{"formula": "SiC7", "sg": "P-43m, #215", "xc": "DFT-PBE", "crystallographic density Dx [g cm⁻³]": 3.371, "mean NN distance [angstrom]": 1.633, "a-axis length [angstrom]": 3.809, "average distance from Si to its 4 nearest neighbors [angstrom]": 1.763, "average distance from C to its 4 nearest neighbors [angstrom]": 1.636}